Q: What does harmonic transition-state theory on rev-vdW-DF2 give for the reaction Ir(Me-amd)(CO)2* + O* → Ir(Me-amd)(CO)* + CO2* on Ir(111) precovered with 7.4 O per nm² (1.61 nm² cell, Me-amd: N,N'-dimethylacetamidinate) (remark: this method missed its lab check on clean surfaces' barriers; the barrier may be too high, as the path starts above the reactants' lowest state; the barrier may be too low, as DFT didn't follow the whole path; DFT didn't follow the whole path; may be too fast, as any rise to the separated fragments isn't counted)?
A: The log10 of the forward rate constant in s⁻¹ (200 °C, per site at unit coverages) is -3.1, the log10 of the forward rate constant in s⁻¹ (300 °C, per site at unit coverages) is -0.1 and the log10 of the forward rate constant in s⁻¹ (400 °C, per site at unit coverages) is 2.1.

Q: What does BEEF-vdW on rev-vdW-DF2 geometries give for an ordered monolayer of the amine C12H27N (R-NH2 → RNH2*, R = dodecyl) on clean ruthenium (10-10) surface (3.49 molecules/nm², 2 per cell) (remark: this kind of calculation missed its lab check; such changes were mostly too negative)?
A: The change in work function on coating is -2.27 eV.

Task: estimate the r2SCAN with semicore states result for an O atom (bonded to 1 In and 2 Ga at 1.86 to 2.16 Å) in non-crystalline InGaZnO4 formed by cooling at 3 kelvin per picosecond (quenched sample no. 6, free of defects) (remark: such values missed their lab check; a learned potential made the glass).
Answer: quadrupole coupling C_Q of ¹⁷O 5.62 MHz

Task: estimate the PBEsol on HSE06 geometries result for Co on Si's site in Si2N2O in Cmc21 (charge -2, spin 3/2, about C1 symmetry, nucleus: Si with 1 O at 1.56 Å and 3 N at 1.74 to 1.75 Å, 3.13 Å from the atom with the most spin).
Answer: net spin on the atom (in its Voronoi cell) 0.012 electrons

Task: estimate the HSE06 result for the W–H complex (W_Hf–H_i) in monoclinic HfO2 in P21/c, no. 14 (total magnetic moment 0 μB for q = +3 and 1 μB for q = +2) (remark: the pair isn't bound at some charges; the host also self-traps holes; such values missed their lab check).
Answer: emission width at 0 K (hole capture at charge +2) 0.53 eV

Q: What does rev-vdW-DF2 give for the band of the Hf-N stretch of N bonded to two C and Hf (mixed with the N-C stretch of CH2 bonded to C and N; the lower in wavenumber of 2 such; one mode per cell) at the reacting site after the step Ge-H* + Hf(NEtMe)4 → Ge-Hf(NEtMe)3* + HNEtMe on Ge(100)-(2×1), with one H on each dimer atom (1.3 nm² cell) (remark: not checked against measurements; the product may have lower forms)?
A: The infrared intensity (per cell, field normal to the surface) is 0.1 km/mol.

Q: What does PBEsol give for the band of the bend of SiH bonded to three Si (4 modes per cell) at the reacting site before the step O-H* + O-MoO2Cl* → (O)2MoO2* + HCl (earlier: MoO2Cl2 binds at O-H and loses Cl as HCl) on Si(100)-(2×1), with one OH and one H on each dimer, and every OH on the same side of the row (1.2 nm² cell) (remark: not checked against measurements; another conformer than in r2SCAN+rVV10; rough, from few k-points)?
A: The infrared intensity (per cell, summed over both in-plane directions) is 1100 km/mol.

Task: estimate the r2SCAN+rVV10//rev-vdW-DF2 result for RhH(PF3)4* dissociation into RhH(PF3)3* and PF3* on Rh(111) with 5.7 preadsorbed NH per nm² (1.57 nm² of surface per periodic cell) (remark: the same calculation in rev-vdW-DF2 missed its lab check on clean surfaces' barriers; an adsorbed state may be short-lived; the slab's lower magnetic state isn't used).
Answer: activation barrier from the adsorbed reactant 0.16 eV